Formula; Symmetry; System; Theory; Remark; Result
Ge7C; P3m1, trigonal; -; GFN1-xTB (tight binding); -; "DOS near E_F (about ±0.2 eV) 0.130 states/eV per atom; C11 110.9 GPa; C12 99.49 GPa; C13 57.92 GPa; C33 159.1 GPa; C44 24.56 GPa"
V2NbN3; P-6m2, hexagonal; -; DFT-LDA; doubtful; DOS near E_F (about ±0.2 eV) 0.178 states/eV per atom
LiPt; P-6m2, hexagonal; -; r²SCAN; -; "DOS near E_F (about ±0.2 eV) 0.293 states/eV per atom; average Fermi velocity 9.236 10⁵ m/s"
LaCeNiO4; I4mm, tetragonal; (001)-plane biaxial strain: +3%; GGA-PBE; doubtful; "DOS near E_F (about ±0.2 eV) 0.990 states/eV per atom; spin polarization near E_F 77.92 %; maximum local spin moment 0.612 μ_B; strain energy E_s 9.633 meV atom⁻¹; ⟨σ_∥⟩ (tension positive) 5.413 GPa"
YMoSe3; P3m1, trigonal; (0001)-plane biaxial strain: +3.6%; r²SCAN; -; "DOS near E_F (about ±0.2 eV) 0.311 states/eV per atom; spin polarization near E_F -21.37 %; maximum local spin moment 1.889 μ_B"
Fe3PdNi2; C2/m, monoclinic; (001)-plane biaxial strain: -1%; GGA-PBEsol; -; "DOS near E_F (about ±0.2 eV) 0.839 states/eV per atom; spin polarization near E_F -53.40 %; maximum local spin moment 2.691 μ_B; strain energy E_s 2.487 meV atom⁻¹; ⟨σ_∥⟩ (tension positive) -3.365 GPa"
FePtNi; P3m1, trigonal; (0001)-plane biaxial strain: +2%; r²SCAN; -; "DOS near E_F (about ±0.2 eV) 0.828 states/eV per atom; average Fermi velocity 4.076 10⁵ m/s; spin polarization near E_F -60.24 %; maximum local spin moment 3.098 μ_B"
Sc; Fm-3m, cubic; -; DFT-LDA; -; "DOS near E_F (about ±0.2 eV) 1.808 states/eV per atom; average Fermi velocity 2.753 10⁵ m/s"
LiZnAuSn; F-43m, cubic; -; GGA-PBEsol; -; "DOS near E_F (about ±0.2 eV) 0.237 states/eV per atom; average Fermi velocity 10.64 10⁵ m/s"
Ge4P2BrI; Cm, monoclinic; -; GGA-PBEsol; doubtful; DOS near E_F (about ±0.2 eV) 0.046 states/eV per atom
hexagonal NiTe; -; -; GGA-PBEsol; -; DOS near E_F (about ±0.2 eV) 0.597 states/eV per atom
C15 ZrV2; Fd-3m; +0.5% biaxial strain in the (110) plane; AM05; -; DOS near E_F (about ±0.2 eV) 1.897 states/eV per atom
CuZnSe2; R3m, rhombohedral; (0001)-plane biaxial strain: -2%; GGA-PBE; -; "DOS near E_F (about ±0.2 eV) 0.501 states/eV per atom; average Fermi velocity 4.183 10⁵ m/s; strain energy E_s 5.905 meV atom⁻¹; ⟨σ_∥⟩ (tension positive) -2.159 GPa"
AuCuZn2; Fm-3m; on the lattice of AuAgZn2; PW91; -; "DOS near E_F (about ±0.2 eV) 0.262 states/eV per atom; average Fermi velocity 13.36 10⁵ m/s"
GePbCSn; R3m, rhombohedral; -; DFT-LDA; -; "DOS near E_F (about ±0.2 eV) 0.191 states/eV per atom; average Fermi velocity 4.801 10⁵ m/s"
FeMoAs2; Pmn2_1, orthorhombic; -; GGA-PBEsol; -; "DOS near E_F (about ±0.2 eV) 0.620 states/eV per atom; spin polarization near E_F -58.48 %; maximum local spin moment 1.924 μ_B"
PbSi3C2Ge2; P3m1, trigonal; -; r²SCAN; -; DOS near E_F (about ±0.2 eV) 0.100 states/eV per atom
MgYAuIn; F-43m, cubic; -; PW91; -; "DOS near E_F (about ±0.2 eV) 0.348 states/eV per atom; average Fermi velocity 8.180 10⁵ m/s"
MnFe2Pt; P-6m2, hexagonal; -; WC; doubtful; "DOS near E_F (about ±0.2 eV) 1.139 states/eV per atom; average Fermi velocity 2.894 10⁵ m/s; spin polarization near E_F -18.68 %; maximum local spin moment 1.554 μ_B"
In2S; Pn-3m; -; r²SCAN; -; DOS near E_F (about ±0.2 eV) 0.938 states/eV per atom
In2NAs; R3m; +1% biaxial strain in the (11-20) plane; GGA-PBE; -; "DOS near E_F (about ±0.2 eV) 0.209 states/eV per atom; strain energy E_s 1.623 meV atom⁻¹; ⟨σ_∥⟩ (tension positive) 1.139 GPa"
Rb; Im-3m, cubic; under uniaxial strain of +2% in the [001] direction; WC; -; "DOS near E_F (about ±0.2 eV) 0.885 states/eV per atom; average Fermi velocity 7.313 10⁵ m/s"
MoReS4; P-6m2; -; vdW-DF-cx; -; "DOS near E_F (about ±0.2 eV) 0.615 states/eV per atom; spin polarization near E_F 19.52 %; maximum local spin moment 0.355 μ_B"
HfZrNb2N4; P2/m, monoclinic; (001)-plane biaxial strain: +1.6%; GGA-PBE; -; DOS near E_F (about ±0.2 eV) 0.351 states/eV per atom